DFT results

Rh4AgCu in Amm2, on the lattice of Co4AgCu / HISS / electronic DOS in a window of about ±0.2 eV centered on the Fermi energy 0.683 states/eV per atom
TiCuAg₃Al in Amm2 / LDA / electronic DOS in a window of about ±0.2 eV centered on the Fermi energy 0.369 states/eV per atom
PtPd₂Au in P4/mmm, ε_biax = +3% in the (001) plane, all other strains zero / r2SCAN+SOC / theoretical band gap E_g 0.00 eV
Mo₂ReSnS₈ in Pmm2, Pmm2 chemical order, 0% hetero-pairs / HSEsol / theoretical band gap E_g 0.00 eV
Sc₄Ir₃ in R3̄m, +0.5% [112̄0] uniaxial strain / PET-OMat-S (machine-learned potential) / energy difference ΔE with respect to the unstrained lattice 0.173 meV per atom / axial stress under uniaxial loading (tensile positive) 0.567 GPa
orthorhombic MnAl₆, -0.75% [001] uniaxial strain / r2SCAN / maximum first-shell bond length around manganese 2.618 Å / avg. transverse strain ε_T 0.190 %
Hf₂S₂SeTe in Cm, pressure: 1 GPa / r2SCAN+D3(BJ) / length of lattice vector a 13.74 Å / cell length b 3.720 Å / cell length c 6.415 Å / D_calc 7.053 g/cm3 / mean nearest-neighbour (NN) spacing 2.599 Å / smallest first-neighbour distance of tellurium 2.863 Å
Fe₄Pt in I4/m, 120-degree spiral spin configuration / AM05 / largest atomic spin magnetic moment 2.234 Bohr magnetons / relative energy ΔE (FM start = 0) 269.4 meV per Fe atom
TiMoN₂ in P3̄m1 / r2SCAN / V/N 9.8 Å³ per atom
Ba₂WAlO₆ in Fm3̄m / optPBE-vdW / electronic DOS in a window of about ±0.2 eV centered on the Fermi energy 0.540 states/eV per atom / shear modulus (VRH average) 92.82 GPa / Young's modulus E in the Hill approximation 234.7 GPa / C11 254.0 GPa / C12 122.1 GPa / C44 116.7 GPa
Sc₃Au₂Zn₂In₂ in Cm / SevenNet-0 (machine-learned potential) / V/N 19.9 Å³ per atom
Ta₂Ru₅Co in P4/mmm, ε_biax = -1.5% in the (100) plane / BEEF-vdW / electronic DOS in a window of about ±0.2 eV centered on the Fermi energy 1.152 states/eV per atom
Ag₅HCl₄ in I4/mmm, at the lattice parameters of Na₅HCl₄ / HSE06 / theoretical band gap E_g 1.69 eV
HgZn3S4 in P3m1, -2% biaxial strain in the (0001) plane / PBEsol / harmonic mean of the directional hole effective masses 0.400 mₑ / energy difference ΔE with respect to the unstrained lattice 6.720 meV per atom / average in-plane stress (tensile positive) -2.663 GPa
copper, -1.5% [001] uniaxial strain / r2SCAN / D_calc 9.218 g/cm3 / mean nearest-neighbour (NN) spacing 2.521 Å / smallest first-neighbour distance of copper 2.521 Å / maximum first-shell bond length around copper 2.548 Å / avg. transverse strain ε_T 0.634 %; vs lab value: unstrained Cu (cubic, Fm-3m): density 8.93 g/cm³ (298 K)
FePt₂Ni in P4/mmm, ε_biax = -0.75% in the (001) plane / HISS / magnetic moment per atom 1.42 μB/atom